DFT results

We ran WC on ordered PbZr0.5Ti0.5O3 (P4/mmm, No. 123) and found that its calculated E_gap is 1.65 eV.
When a sheet of ZrSnSe4 (+1.2% uniaxial strain in its plane, at right angles to a shortest lattice vector) is calculated with PET-MAD-S 1.6 (machine-learned potential), the E_strain is 0.972 meV/atom and the in-plane uniaxial stress (+ tensile, − compressive) is 0.610 N/m.
We ran r2SCAN on orthorhombic NiGe (Pnma) (-1.6% uniaxial strain along [100]) and found that its D(E) averaged from about 0.2 eV below to about 0.2 eV above E_F is 0.305 states/eV per atom, its E_strain is 1.931 meV/atom and its axial stress under uniaxial loading (tensile positive) is -2.619 GPa.
We ran mBJ on the lithium titanium tungsten oxide Li2TiWO6 (R3, No. 146) (-1.2% uniaxial deformation along [0001]) and found that its calculated minimum direct band gap is 3.727 eV.